## trigonal CePu2S3 (P-3m1)
r2SCAN results
nearest neighbours (Pu–S): 2.82 Å
nearest neighbours (Ce–S): 2.88 Å

## monoclinic Rb2TlLaCl6 (P21/c)
r2SCAN+rVV10 results
nearest neighbours (La–Cl): 2.78 Å
nearest neighbours (Tl–Cl): 3.12 Å
nearest neighbours (Rb–Cl): 3.23 Å

## orthorhombic Cl (Cmce)
r2SCAN+rVV10 results
nearest neighbours (Cl–Cl): 2.02 Å

## cubic MnCoNiAl (F-43m)
r2SCAN results
nearest neighbours (Co–Al): 2.48 Å
nearest neighbours (Mn–Co): 2.48 Å
nearest neighbours (Mn–Ni): 2.48 Å

## tetragonal CoZn (P4/nmm)
r2SCAN results
nearest neighbours (Co–Co): 2.35 Å
nearest neighbours (Co–Zn): 2.54 Å

## tetragonal RbTl(SeH)2 (I4/m)
r2SCAN+rVV10 results
nearest neighbours (H–Se): 1.49 Å
nearest neighbours (Tl–Se): 3.29 Å
nearest neighbours (Rb–Se): 3.49 Å

## rhombohedral La6CoRh (R-3)
r2SCAN results
nearest neighbours (La–Co): 2.77 Å
nearest neighbours (La–Rh): 2.87 Å

## orthorhombic ordered Hf0.5Zr0.5In (Cmmm)
r2SCAN results
nearest neighbours (Hf–Zr): 3.12 Å
nearest neighbours (In–In): 3.12 Å

## triclinic Ni2Ru3Rh6 (P-1)
r2SCAN results
nearest neighbours (Ni–Rh): 2.60 Å
nearest neighbours (Ru–Ru): 2.60 Å
nearest neighbours (Ni–Ru): 2.62 Å

## orthorhombic La5Fe2Bi (Fmmm)
r2SCAN results
nearest neighbours (Fe–Fe): 2.51 Å
nearest neighbours (La–Fe): 3.04 Å
nearest neighbours (La–Bi): 3.44 Å

## tetragonal La2CuZn (P4/mmm)
r2SCAN results
nearest neighbours (La–Cu): 3.17 Å
nearest neighbours (La–Zn): 3.25 Å

## Ti5MoRu4 (P4/mmm)
r2SCAN results
nearest neighbours (Ti–Ru): 2.64 Å
nearest neighbours (Ti–Mo): 2.70 Å

## monoclinic Ce4Co2Sn5 (C2/m)
r2SCAN results
nearest neighbours (Co–Sn): 2.61 Å
nearest neighbours (Ce–Co): 3.14 Å
nearest neighbours (Ce–Sn): 3.23 Å

## monoclinic Zr4Co2In4Ga (P2/m)
r2SCAN results
nearest neighbours (Co–Co): 2.61 Å
nearest neighbours (Zr–Co): 2.63 Å
nearest neighbours (Co–In): 2.79 Å
nearest neighbours (In–Ga): 2.92 Å

## NP-LaPdSn
r2SCAN results
nearest neighbours (Pd–Sn): 2.76 Å
nearest neighbours (La–Pd): 3.18 Å

## monoclinic Li5Fe5Ti2O12 (C2)
r2SCAN+U results
nearest neighbours (Ti–O): 1.96 Å
nearest neighbours (Fe–O): 2.03 Å
nearest neighbours (Li–O): 2.03 Å